{"formula": "adlayer of atomic Al on Al/Cu-terminated θ-CuAl2(101)", "case": "surface cell area 1.41 nm²", "xc": "r2SCAN+rVV10//rev-vdW-DF2", "remark": "not checked against measurements", "E_f per adsorbate at 0.7 nm⁻² (average, referenced to bulk Al) [eV]": -0.05, "E_f per adsorbate at 2.1 nm⁻² (average, referenced to bulk Al) [eV]": -0.11, "E_f per adsorbate at 4.3 nm⁻² (average, referenced to bulk Al) [eV]": -0.14, "E_f per adsorbate at 12.8 nm⁻² (average, referenced to bulk Al) [eV]": -0.07, "E_f per adsorbate at 14.9 nm⁻² (average, referenced to bulk Al) [eV]": -0.03}
{"formula": "non-crystalline Si4O5N2", "case": "reaction Si-N + HBr → Si-Br + H-N of one molecule with one Si-N bond, transition state for one 1.62 Å Si–N bond chosen for a low TS energy, attacked Si bonded to 4 N, leaving N bonded to 2 Si with a bond angle of 142°", "xc": "r2SCAN+rVV10", "remark": "a learned potential made the glass; the highest of 2 saddles; the attacked bond doesn't fully break", "Bader atomic charge Q of the attacked silicon centre [e]": 3.09, "q_Bader(leaving N) [e]": -2.22, "q_Bader(Br of the molecule) [e]": -0.18, "net Bader charge on the transferring H [e]": 0.19}
{"formula": "theta-Al2O3", "sg": "C2/m, no. 12", "case": "Hf_{Al}–Ga_{Al} center, charge 0, spin 1/2, on the Al site with 4 O at a mean 1.77 Å and the Al site with 6 O at a mean 1.93 Å, about C1 symmetry, nucleus: O with 1 Al at 1.79 Å, 1 Ga at 1.87 Å and 1 Hf at 2.02 Å, 2.02 Å from the atom with the most spin", "xc": "DD-PBE0 on HSE06 geometries", "remark": "this charge is never the stable one", "isotropic hyperfine interaction with the oxygen-17 nucleus [MHz]": -72.2, "¹⁷O anisotropic HFCC A_aniso (A∥ = A_iso + 2A_aniso) [MHz]": -14.7, "¹⁷O NQCC [MHz]": -2.38, "Voronoi spin population of the atom [electrons]": 0.105}
{"formula": "non-crystalline GeS2", "case": "reaction Ge-S + HCl → Ge-Cl + H-S of one molecule with one Ge-S bond, attack at the Ge of one GeS4 unit, 2.22 Å bond taken as typical, leaving S shared by 2 Ge with a bridging angle of 106°", "xc": "PBE0-D3(BJ) on r2SCAN+rVV10 geometries", "remark": "barely checked against measurements; a learned potential made the glass; probably about 0.2 eV too low, to judge by coupled cluster on molecules", "reaction barrier measured from the free molecule and the empty glass [eV]": 0.97, "E_a (from the molecule's lowest state next to the bond) [eV]": 1.37}
{"formula": "silicon-rich amorphous SiN:H network in which H makes up 13% of the atoms (Si52N56H16 cell)", "case": "one triplet O2 molecule", "xc": "r2SCAN on r2SCAN+rVV10 geometries", "remark": "not checked against measurements; the glass is a bond-switching model; the search can miss sites where the gas takes an electron or reacts", "dissolution energy at the most favourable site (referenced to the free gas, negative for binding, 5-cell median) [eV]": 0.11}
{"formula": "Rh_2 cluster on the hydroxylated (-111) surface of monoclinic HfO2 with 2.3 nm⁻² terminal OH and 2.3 nm⁻² bridging OH", "case": "most favorable adsorption geometry found, cluster unreacted with the surface", "xc": "rev-vdW-DF2", "remark": "the same calculation in r2SCAN+rVV10 missed its lab check; rests on an intact structure that is metastable against reacting with the surface", "E_f/atom, referenced to the bulk metal [eV]": 2.85, "cohesive energy per atom of the adsorbed cluster, including its bonding to the surface, vs. free atoms (positive = bound) [eV]": 3.26}
{"formula": "amorphous In-Ga-Zn oxide (In:Ga:Zn = 2:1:2)", "case": "O atom (bonded to 2 In, 1 Ga and 1 Zn; 3.84 Å from the defect) at an O vacancy holding one H (charge -1; as H on metal; the missing O was bonded to 1 In, 1 Ga and 1 Zn; nearest metals Ga at 1.8 Å, Zn at 1.9 Å, Zn at 2.5 Å, In at 2.7 Å and Ga at 3.6 Å)", "xc": "LAK on r2SCAN geometries", "remark": "such values missed their lab check; a learned potential made the glass; it may ionize in a larger cell; metals trap two of the electrons, and in HSE06 such forms are almost never as stable as charge +1", "¹⁷O NMR quadrupolar coupling parameter C_Q [MHz]": -2.98}
{"formula": "C54 TiSi2(001)/bcc Ta(110) coincidence interface with P at a substitutional Si site", "case": "substituting for Si 3.5 Å from the interface plane, one solute atom per 1.18 nm², matched at 6:15 surface cells, rotated by 10.7°, Ta strained by 1.6% and 0.2%, with a the shortest axis and c the longest", "xc": "r²SCAN", "remark": "not checked against measurements; an idealized interface, with no sites tried inside the Ta", "segregation energy relative to a substitutional site in bulk TiSi2 (negative = favorable segregation) [eV]": -0.22}
{"formula": "Al_Si defect near the polar-face SiO2/4H-SiC interface", "case": "z = 5.9 Å on the 4H-SiC side of interface 1 (Si-face (0001) 4H-SiC against SiO2), bonded to 4 C atoms", "xc": "HSE", "remark": "one site in one model; this method missed its lab check", "0/-1 CTL referenced to the 4H-SiC VBM [eV]": 0.55, "energy of the 4H-SiC CBM above the 0/-1 transition level [eV]": 2.58, "trap energy E_T − E_V for the 0/-1 transition, with respect to the a-SiO2 valence band [eV]": 2.64, "separation between the amorphous SiO2 conduction-band edge and the 0/-1 trap level, E_C − E_t [eV]": 4.83}
{"formula": "MgO", "sg": "Fm-3m", "case": "B on Mg's site next to interstitial H, charge +1, spin 1/2, about Cs symmetry, nucleus: Mg with 6 O at 2.03 to 2.12 Å and 1 B at 2.52 Å, 2.52 Å from the atom with the most spin, mean of 2 alike", "xc": "r2SCAN on HSE06 geometries", "remark": "this charge is never the stable one", "e²qQ/h for ²⁵Mg [MHz]": -0.76, "Voronoi spin population of the atom [electrons]": 0.003}
{"formula": "reaction Hf(N(CH3)2)3(Cp)* → Hf(N(CH3)2)2(Cp)* + N(CH3)2* on Hf/N-terminated HfN(100)", "xc": "harmonic transition-state theory on RPBE//rev-vdW-DF2", "remark": "only an estimate, as no saddle converged; the reactant is unbound in this method, so this means little", "log10(k_f/s⁻¹) at 200 °C": 12.1, "log10(k_f/s⁻¹) at 300 °C": 12.1, "log10(k_f/s⁻¹) at 400 °C": 12.1}
{"formula": "intermediate complex in the ligand exchange RhHF5 + SiH4 → RhH2F4 + SiH3F in the gas phase", "case": "quartet, whose only reacting bonds are the old Rh-F and the new Si-F", "xc": "ωB97X-D3(BJ)", "Hirshfeld partial charge summed over the first reactant's atoms [e]": -0.25, "fragment spin population of reactant 1": 2.00}
{"formula": "dissociation of adsorbed Ni(CH2CHCH2)2 into adsorbed Ni(CH2CHCH2) and CH2CHCH2 on mixed Ni/Si-terminated NiSi(111) precovered with 7.8 nickel atoms per nm²", "case": "surface cell area 1.16 nm²", "xc": "optB88-vdW//rev-vdW-DF2", "remark": "the same calculation in rev-vdW-DF2 missed its lab check on clean surfaces' barriers; an adsorbed state may be short-lived; the barrier may be far too high, as the path may not begin at the reactant's lowest pose", "E_a from the adsorbed reactant [eV]": 0.45}
{"formula": "non-crystalline In–Ga–Zn oxide with [In]:[Ga]:[Zn] = 2:1:3", "case": "Zn atom (bonded to 4 O at 1.94 to 2.04 Å), quenched, defect-free, sample ID 4", "xc": "LAK on r2SCAN geometries", "remark": "such values missed their lab check; a learned potential made the glass", "nuclear quadrupole coupling constant C_Q of ⁶⁷Zn [MHz]": -21.4}
{"formula": "H-terminated 4H-SiC(0001) with one H bonded to every topmost Si", "case": "one impact of a neutral 25 eV Ar atom, θ = 0°, impact point 0.1 Å from the uppermost Si atom, impact parameter 0.10 Å to an H at +1.5 Å and 0.10 Å to an Si at 0 Å relative to the top, T_s = 0 K", "xc": "r2SCAN molecular dynamics", "remark": "one trajectory, not a mean", "max. Ar depth relative to the highest host atom (positive below, negative above) [Å]": -0.58, "closest-approach distance r_min of the projectile to any carbon atom [Å]": 2.25, "closest-approach distance r_min of the projectile to any hydrogen atom [Å]": 1.28, "closest-approach distance r_min of the projectile to any silicon atom [Å]": 1.92, "largest kinetic energy acquired by a recoiling C atom of the target [eV]": 1.16, "largest kinetic energy acquired by a recoiling Si atom of the target [eV]": 3.41}
{"formula": "the reaction AlCl2I* → AlCl2* + I* on Al-terminated Ni2Al3(10-11)", "xc": "r2SCAN+rVV10//rev-vdW-DF2", "remark": "the same calculation in rev-vdW-DF2 missed its lab check", "E_a from the adsorbed reactant [eV]": 0.34, "apparent activation energy relative to the gas-phase reactant [eV]": -2.47}
{"formula": "non-crystalline In–Ga–Zn oxide with [In]:[Ga]:[Zn] = 1:3:2", "case": "Ga atom (bonded to 4 O; 3.34 Å from the defect) at an O vacancy (charge +2; the missing O was bonded to 2 In and 1 Ga; nearest metals In at 2.2 Å, Ga at 2.8 Å, In at 3.0 Å, Zn at 3.2 Å and Ga at 3.3 Å)", "xc": "LAK on r2SCAN geometries", "remark": "such values missed their lab check; a learned potential made the glass", "⁷¹Ga QCC (C_Q) [MHz]": 14.4}
{"formula": "amorphous In-Ga oxide (In:Ga = 1:5)", "case": "O atom (bonded to 1 In and 2 Ga; 2.96 Å from the defect) at an O vacancy (charge 0; the missing O was bonded to 4 Ga; nearest metals Ga at 1.9 Å, Ga at 1.9 Å, Ga at 2.4 Å, Ga at 2.8 Å and Ga at 3.1 Å)", "xc": "LAK on r2SCAN geometries", "remark": "such values missed their lab check; a learned potential made the glass; includes a lasting rearrangement of the glass", "¹⁷O NMR quadrupolar coupling parameter C_Q [MHz]": 6.39}
{"formula": "MoF6 adsorbed on bare bixbyite-structured Y2O3(111)", "case": "molecular adsorbate, areal density 0.52 nm⁻²", "xc": "HSE06-D3//r2SCAN+rVV10", "remark": "not checked against measurements; at best metastable, as a reacted form is lower in r2SCAN+rVV10", "adsorption energy (negative if bound) [eV]": -3.30}
{"formula": "a Ge vacancy near the interface of SiO2 on Si0.5Ge0.5(001) strained to Si", "case": "6.4 Å into the Si0.5Ge0.5 from interface 1, at a site bonded to 2 Ge + 2 Si", "xc": "TASK", "remark": "one site in one model; one charge is only metastable; a nearby site is lower; a lower state of another sort isn't counted; the same calculation in HSE06 missed its lab check", "thermodynamic charge-state transition energy (+1/0) from the valence band top of Si0.5Ge0.5 [eV]": -0.53, "thermodynamic charge-state transition energy (-2/-3) from the valence band top of Si0.5Ge0.5 [eV]": 0.97}
{"formula": "C", "sg": "Fd-3m, no. 227", "case": "point defect O_{C}, charge state -1, Cs symmetry, close to C2v", "xc": "HSE06 at r2SCAN's lattice", "mean separation of the defect's oxygen atom from 2 neighbouring carbon atoms [Å]": 1.390}
{"formula": "regular Si-O bond near the interface of nitrided SiO2 on Si0.75Ge0.25(110) strained to Si", "case": "0.0 Å into the amorphous SiO2 from interface 1, total charge 0, reaction: among the atoms of Si-O + H2, a step that breaks H-H and forms Si-H and O-H", "xc": "r2SCAN + transition-state theory with a kT/h prefactor", "remark": "one path at one site in one model; a more direct path may be much lower; not checked against measurements", "log10 of the forward rate constant (s⁻¹) from the ZPE-corrected barrier at 125 °C": -9.4, "log10 of the forward rate constant (s⁻¹) from the ZPE-corrected barrier at 400 °C": -0.1, "log10 k_r (s⁻¹, ZPE-corrected, T = 125 °C)": 7.7, "log10 k_r (s⁻¹, ZPE-corrected, T = 400 °C)": 10.1}
{"formula": "α-quartz SiO2(0001) with 9.7 F per nm²", "case": "etch step (*O)SiF3 + Cl(g) → *O• + SiClF3(g) (Cl• breaking the last Si-O back bond, from the Si side; once the site has reacted with 1 HF), 1.44 nm² cell", "xc": "HSE06-D3(BJ)//r2SCAN+rVV10 with a CCSD(T) cluster correction", "remark": "not checked against measurements; without the halogen atom's spin-orbit coupling", "binding energy of the reactant on the surface before reaction (negative if bound) [eV]": -0.14, "ΔE_r from isolated reactants to desorbed products [eV]": 1.67, "final-state energy before desorption, relative to the separated reactants [eV]": 1.26}
{"formula": "ZrO2(-111) (monoclinic, clean surface)", "case": "ordered monolayer of the thiol C7H8S (R-SH → RS* + H*, R = benzyl, H* on a surface anion), areal density 4.51 nm⁻², 2-molecule supercell", "xc": "rev-vdW-DF2", "remark": "protons moved, so the layer isn't quite the equation's product", "average number of bonds to the surface [per molecule]": 1.5, "average length of the bonds between the molecule's sulfur and surface zirconium [Å]": 2.81}